formula	system	method	remark	log10 of the reactive sticking probability at 400 °C
pristine (100) surface of TiN	reaction [C4H7O2]* + MoCl5 → Cl* + [C4H7O2]MoCl4* at a full inhibitor layer of butanoic acid (bound by nPrCOOH → C4H7O2* + ½ H2; 5.6 per nm²), supercell area 1.78 nm², p_gas = 10 Pa	transition-state theory on rev-vdW-DF2//r2SCAN+rVV10	not checked against measurements; each molecule is taken to wait as the bound ion; from a constrained structure, not a true saddle; with estimated vibrations	-25.9